Simulation summary

Q: What does r²SCAN give for a (100) slab of Mo$_{5}$Nb$_{4}$Ta (P4/mmm) (TaNb$_{4}$ termination above 5 Mo and, on the other side, 5 Mo termination above TaNb$_{4}$)?
A: The average surface energy is 3.35 J/m2 and the average tensile surface stress (τ$_{11}$ + τ$_{22}$)/2 is 2.0 N/m.